DFT results

rubidium platinum sulfide (Rb2PtS2) (Immm), -3.6% uniaxial strain along [100] | PBE | computed minimum direct band gap: 1.843 eV
GeSi3O8 (C2/m) | GW (G0W0@PBE) | computed minimum direct band gap: 6.407 eV
HfSSe3Sn (P3m1), +3% biaxial strain in the (0001) plane | PBE+D3(BJ) | computed minimum direct band gap: 1.084 eV
In5P4As (Imm2) | PBE0 | computed minimum direct band gap: 1.545 eV
BiSbS3 (R3m), on the lattice of BiSbSe3 | B3PW91 | computed minimum direct band gap: 1.515 eV
AsBa3N (Pm-3m), +1% uniaxial strain along [111], other dimensions held | PBE0 | computed minimum direct band gap: 0.887 eV
cadmium telluride (CdTe) | PBEsol | computed minimum direct band gap: 0.478 eV; vs lab value: band gap = 1.5 eV (zinc blende)
silver aluminum sulfide (AgAlS2) (P3m1), +2% uniaxial strain along [1-100] | GW (G0W0@PBE) | computed minimum direct band gap: 2.925 eV; vs lab value: unstrained AgAlS2 (chalcopyrite, I-42d): band gap = 3.13 eV